crystal & symmetry & system & theory & remark & result & experiment \\
\hline
CaI2 & Pnnm & - & GW (G0W0 from PBE) & - & calculated smallest direct gap 5.512 eV & - \\
Co$_2$Fe$_2$Ni & I4mm, #107 & - & MACE-MPA-0 (machine-learned potential) & - & shear modulus (Hill average) 52.33 GPa; Young's modulus (Hill average) 140.8 GPa; elastic constant C11 265.4 GPa; elastic constant C12 49.95 GPa; elastic constant C13 134.8 GPa; elastic constant C33 192.0 GPa & - \\
Br$_3$CoLa$_3$ & Pm-3m, #221 & - & WC & - & density of states within about 0.2 eV of the Fermi level 1.131 states/eV per atom & - \\
LuO$_3$Y & P3m1, #156 & - & DFT-PBE & - & volume 13.1 Å³ per atom & - \\
GaBNP & P-6m2 & - & HSE03 & - & calculated smallest direct gap 0.585 eV & - \\
WMo3S4Se4 & Pm & +1% biaxial strain in the (001) plane & HSE06@PBE & - & calculated band gap 1.15 eV & - \\
VN & P63/mmc & - & DFT-r2SCAN & - & density of states within about 0.2 eV of the Fermi level 0.511 states/eV per atom; shear modulus (Hill average) 219.7 GPa; Young's modulus (Hill average) 542.7 GPa; elastic constant C11 521.8 GPa; elastic constant C12 224.8 GPa; elastic constant C13 201.1 GPa & VN (NaCl type, Fm-3m): shear modulus 142 GPa; VN (cubic, Fm-3m): Young's modulus 380 GPa (298 K) \\
CdIn2Se4 & P-42m & +4.5% shear strain between [110] and [001] & PET-OMAD-S+D3(BJ) (machine-learned potential) & - & energy relative to the unstrained cell 3.969 meV/atom; shear stress 1.041 GPa & - \\
O$_8$RuV$_3$ & Cmmm, #65 & uniaxial strain ε = -0.5% along [001] & DFT-PBE & doubtful & volume 10.1 Å³ per atom & - \\
O$_9$Sn$_2$Sr$_3$Zr & Pmm2, #25 & - & vdW-DF-cx & doubtful & calculated band gap 1.42 eV & - \\
AuInS2 & P3m1 & - & MACE-MPA-0 (machine-learned potential) & - & volume 25.7 Å³ per atom & - \\
CoFeNi$_6$ & P4/mmm, #123 & - & DFT-PBE & - & formation energy -0.03 eV per atom & - \\